DFT results

compound	symmetry	method	lowest optical phonon frequency at Γ (imaginary shown as negative) [cm^-1]
tetragonal MnFe₈Pt₃Pd₄	P4mm	DFT-r2SCAN	31.05